Simulation summary

- Ba2MgCu3As4 in P-4m2, no. 115: HSE06 electronic density of states near the Fermi level (within about 0.4 eV) 0.159 states/eV per atom
- MgBe2Zn2S5 in R3m, (11-20) surface, 7.3 Å film: N12-SX electron affinity χ 2.50 eV
- germanium diselenide in I-42d, no. 122, Pd_Ge, 1 in 16: PBEsol substitution energy 1.82 eV
- BaPt2Sb2 in C2/m, (110) surface, 4.8 Å film: HSE03 (remark: doubtful: it includes the strain energy of another functional's geometry) E_surf 0.53 J m⁻²
- La5Ga2 in C2/c, (001) surface, 4.3 Å film: r2SCAN electronic density of states near the Fermi level (within about 0.2 eV) 1.103 states/eV per atom
- MgIn8, thin (001)-oriented layer, about 10 Å thick: PBEsol theoretical energy band gap 0.00 eV
- Pb4Si4Ge5C3 in Imm2: WC (remark: doubtful: it includes the strain energy of another functional's geometry) enthalpy of mixing ΔH_mix from the Amm2 end members PbSiGe2 and PbSiC2 84.25 meV/atom
- TaNb2As in I-4, (110) surface, 14.5 Å film: HSE06 electronic density of states near the Fermi level (within about 0.2 eV) 0.551 states/eV per atom
- Na2PdO3 in C2/m, no. 12: r2SCAN+D3(BJ)-ATM theoretical widest DOS gap near the Fermi level EF 1.450 eV, theoretical E_LUMO − E_HOMO 1.450 eV
- TiNb in P4/nmm, (001) surface, 12.8 Å film: r2SCAN electronic density of states near the Fermi level (within about 0.2 eV) 1.401 states/eV per atom
- chromium tetraphosphide in C2/c, no. 15: PET-OMat-S (machine-learned potential) atomic volume 14.8 Å3/atom
- titanium in P6/mmm, no. 191, Pb_Ti (14-fold site), 1 in 36: LDA (remark: doubtful: it includes the strain energy of another functional's geometry) substitution energy -0.37 eV
- Ti2NbCo6Pt3 in Pm, Fe substituting for Pt (next to 8 Co, 2 Nb and 2 Ti), 1 in 6: MACE-MPA-0 (machine-learned potential) substitution energy 1.15 eV
- Ga2PAs in Pmc21, no. 26: MACE-MPA-0 (machine-learned potential) Debye temperature ΘD from the average sound velocity 346.8 K
- Cu3In in P63/mmc, no. 194, (0001) slab, 10.7 Å film: WC electronic density of states near the Fermi level (within about 0.2 eV) 0.359 states/eV per atom
- PtNi3Ge2 in P4mm, no. 99: HSE06 electronic density of states near the Fermi level (within about 0.4 eV) 0.172 states/eV per atom
- scandium(III) sulfide, Se_S (3-fold site) in a sheet, 1 in 21: HSE06 electron affinity χ 4.77 eV
- Ga5Al3P5As3 in P1, no. 1, F_i⁰, 32-atom cell: TASK theoretical widest DOS gap near the Fermi level EF 1.157 eV, theoretical E_LUMO − E_HOMO 0.000 eV
- IrNi5 in Cm: r2SCAN atomic volume 11.3 Å3/atom
- Y2Pt in Pnma, Au substituting for Pt, 1 in 8: AM05 electronic density of states near the Fermi level (within about 0.4 eV) 0.949 states/eV per atom
- TaNbCl6Br2 in C2, no. 5: LDA bulk modulus K 33 GPa
- Ca2Ga2O5 in Ima2, no. 46, Cd_Ga (4-fold site), 25% Cd: mTASK (remark: doubtful: the moment doesn't fit the electron count, so bands are partly filled on this k-mesh) theoretical widest DOS gap near the Fermi level EF 4.076 eV, theoretical E_LUMO − E_HOMO 0.000 eV
- natrochalcite-type NaH3Co2Mo2O10, Cu_Co, 1 in 4: optPBE-vdW (remark: doubtful: the cells may be in different spin or electronic states, so their differences needn't come from the stated change) total magnetic moment per cell 8 μB
- Sn14SiC in I-42m, no. 121: r2SCAN electronic density of states near the Fermi level (within about 0.4 eV) 0.161 states/eV per atom, enthalpy of mixing ΔH_mix from the P-4m2 end members Sn7Si and Sn7C -17.94 meV/atom
- KGeO6I in P312, no. 149: CAM-B3LYP theoretical widest DOS gap near the Fermi level EF 7.727 eV, theoretical E_LUMO − E_HOMO 7.727 eV
- Mg2InAl3O8 in C2/m, no. 12, V_Al⁰ (6-fold site), 28-atom cell: vdW-DF-cx total magnetic moment per cell 3 μB, maximum site-projected spin moment 0.579 μB
- Ru3Ir2Ni in P3m1, no. 156: SevenNet-l3i5 (machine-learned potential) enthalpy of formation 0.08 eV per atom
- Ba3Mg2Al7 in C2/m, no. 12, H_i⁰, 36-atom cell, from the pure elements: PBEsol energy of formation -0.02 eV
- Nb4W5 in I4/mmm: r2SCAN+D3(BJ)-ATM atomic volume 16.6 Å3/atom
- Bi2Te3-type indium(III) telluride, Si_Te (6-fold site), 1 in 21: r2SCAN+D3(BJ) length of lattice vector a 4.271 Å, c 28.47 Å, mean dopant–neighbour distance over the 6 closest atoms 2.916 Å, ΔV_atom/V_atom -2.804 %
- Au4Ag7 in P-6m2, no. 187, V_Au⁰ (10-fold site), 33-atom cell, Au-rich: TM (remark: doubtful: it includes the strain energy of another functional's geometry) energy of formation 1.23 eV
- W2Ni5Pt in P-4m2, no. 115, far pair: PET-OMat-S (machine-learned potential) pair interaction energy E_int (negative values indicate attraction) 0.013 eV